adsorbed pyridine on the bare Cu(100) surface, coverage 0.99 × 10¹⁴ cm⁻², molecular state | vdW-DF2 | length of the shortest adsorbate-to-surface N-Cu bond: 2.15 Å
silicon, selenium–fluorine defect pair (Se_{Si}–F_{i}), charge +1, C1 symmetry, atom: the defect's F, with 1 Si as neighbours | r²SCAN | Einstein frequency along the stiffest axis (all other atoms fixed): 667 cm^-1 | second-highest vibrational wavenumber from the single-atom partial Hessian (all other atoms frozen): 129 cm^-1 | ν̃_E (softest axis, all other atoms fixed): 102 cm^-1
amorphous SiO2 with 4.1 OH groups/nm², surface O atom (bonded to Si, and to Si of the adsorbate; 0.4 Å below the adsorbate-free surface's top heavy atom) beside the adsorbed product of the step O-H* + SiHCl3 → O-SiHCl2* + HCl, adsorption density 0.69 nm⁻² | r2SCAN on r2SCAN+rVV10 geometries (remark: one small patch, and a learned potential made the glass; the surface is metastable, as it has a lower form; the product may have lower forms) | atoms-in-molecules (AIM) charge on O in the ground state: -1.62 e | O Bader charge (core-hole state, incl. hole charge): -0.90 e
a-InGaZnO4 (cooling rate 270 K/ps), O atom (bonded to 2 In and 1 Ga; 2.72 Å from the defect) at an O vacancy holding one H (charge +1; as H on metal; the missing O was bonded to 1 In and 3 Zn; nearest metals Zn at 1.9 Å, Zn at 2.3 Å, In at 2.6 Å, Zn at 2.9 Å and Ga at 3.2 Å) | LAK on r2SCAN geometries (remark: such values missed their lab check; a learned potential made the glass; includes a lasting rearrangement of the glass) | ¹⁷O quadrupolar coupling constant C_Q: 5.02 MHz
bond-breaking step HCHO* → HCO* + hydrogen adatom on iridium (111) with a preadsorbed CH density of 3.9 nm⁻², slab cell with a surface area of 1.03 nm² | harmonic transition-state theory on rev-vdW-DF2 (remark: this method missed its lab check on clean surfaces' barriers; the saddle is mainly another motion than the bond's breaking) | log10 of the forward rate constant in s⁻¹ at 200 °C: 11.7 | log10 of the forward rate constant in s⁻¹ at 300 °C: 11.9 | log10 of the forward rate constant in s⁻¹ at 400 °C: 12.0 | log10(k_rev/s⁻¹) at 300 °C, per site at unit coverages: 5.7
polar orthorhombic (Pca21) HfO2 with Ce on 6.25% of the cation sites, (111) film at -3% biaxial strain, one quasi-random Hf30Ce2O64 cell, uniform polarization reversal with oxygen crossing the cation planes, through Pbcm | r2SCAN+rVV10 (remark: not checked against measurements) | ferroelectric switching barrier: 132.5 meV per formula unit | energy difference between the reversed and initial states at fixed dopant positions: 8.8 meV per formula unit | switched charge density along c divided by two (Ps): 66.7 μC/cm² | out-of-plane component of the spontaneous polarization (Ps): 40.3 μC/cm²
amorphous phase of In-Ga-Zn-O with 1:1:4 cation stoichiometry, O atom (bonded to 2 In and 1 Zn; 3.61 Å from the defect) at interstitial H (charge +1; as a hydroxyl; nearest metals Zn at 2.4 Å, Zn at 2.4 Å, Zn at 2.5 Å, Zn at 2.7 Å and Zn at 2.8 Å) | r²SCAN (remark: not checked against measurements; a learned potential made the glass; without the cell's charged background, about 0.2 eV higher per unit of positive charge; with the core hole its sign may differ) | initial-state O 1s core-level shift (CLS) from the mean O binding energy in the defect-free film: -0.33 eV | initial-state oxygen 1s core-electron binding energy minus that of the same atom without the defect: -0.16 eV
In-Zn-O in the amorphous phase (In:Zn at. ratio 1:3), O atom (neighbours Zn at 1.98 Å (which has 4 O), Zn at 1.99 Å (4 O), Zn at 2.06 Å (3 O), In at 2.10 Å (5 O); 2.74 Å from the defect) at an O vacancy (charge 0; the missing O was bonded to 2 In and 2 Zn; nearest metals Zn at 1.6 Å, Zn at 1.8 Å, In at 1.9 Å, In at 2.8 Å and Zn at 2.9 Å), convolved with a 1 eV broadening function, energies calibrated on the observed peak of ZnO | r2SCAN with a full core hole (remark: not checked against measurements; a learned potential made the glass) | cross section at the 1st of 3 maxima in the O K-edge NEXAFS spectrum: 0.86 Mb | absolute height of the 2nd of 3 peaks in the oxygen K-edge absorption spectrum: 0.78 Mb | absolute height of the 3rd of 3 oxygen K-edge absorption peaks: 0.35 Mb
dissociation of adsorbed BH2Br into adsorbed BHBr and H on Mo(321) | optB88-vdW//rev-vdW-DF2 (remark: the same calculation in rev-vdW-DF2 missed its lab check) | barrier height from the adsorbed reactant to the transition state: 0.63 eV | apparent activation energy relative to the gas-phase reactant: -2.17 eV
reaction Ru(acac)* + O* → Ru* + CH3C(O)2CHC(CH3)O* on Ru(0001), acac: acetylacetonate | optB88-vdW//rev-vdW-DF2 (remark: this method puts whole depositions too far uphill) | reaction energy for separately adsorbed reactants and products: 1.08 eV
anatase TiO2 with 2 In for Ti and 1 O vacancy in 12 formula units, lowest arrangement found, stress-free, space group P1, the ideal anatase cell's axes a ≤ b, single domain at 0 K and fixed strain | r2SCAN+rVV10 with PBEsol's Born charges and ε∞ (remark: this method missed its lab check) | lowest principal static dielectric constant: 21.2 | intermediate principal value of the static permittivity tensor: 38.6 | maximum static dielectric eigenvalue ε_max: 45.0
NiO bulk in Fm-3m, etch reaction NiO(s) + 2 Hacnac(g) → Ni(acnac)2(g) + H2O(g) (acnac = 4-iminopent-2-en-2-olate) | ωB97M-V//r2SCAN+rVV10 (remark: only r2SCAN+rVV10 has a lab check's verdict) | energy of the overall reaction per atom removed: 0.34 eV
a 4-layer stack of WS2 in AbA BaB AcA CaC stacking, sites lettered from the bottom, anions in capitals | r2SCAN+rVV10 (remark: not checked against measurements) | CBM weight on layer 1 from the bottom: 23 % | CBM weight on layer 2 from the bottom: 43 % | CBM weight on layer 3 from the bottom: 25 % | CBM weight on layer 4 from the bottom: 10 %
hexagonal lanthanum oxide in P-3m1, No. 164, zinc dopant on a lanthanum site (Zn_{La}), M_tot = 1 μ_B at q = -2, M_tot = 0 μ_B at q = -3 | HSE06 (remark: one charge is never the lowest (negative U)) | charge-state transition level (2-/3-) referenced to the VBM: 4.22 eV | charge-state transition level (2-/3-) under the CBM: 1.01 eV
TiN(111) with a full monolayer of O at the next-layer N lattice sites and 1/3 ML H bonded to O, reaction O-H* + Mo(NMe2)4 → O-Mo(NMe2)3* + HNMe2 (Mo(NMe2)4 = tetrakis(dimethylamido)molybdenum), in-plane cell area 0.93 nm² | RPBE//r2SCAN+rVV10 (remark: not checked against measurements) | net reaction energy with reactants and products at infinite separation: 0.40 eV
PdSi in Pnma, Pd on Si's site paired with one Si vacancy | r²SCAN (remark: not checked against measurements) | Eb for Si vacancy and Pd on Si's site (isolated defects minus complex): -0.17 eV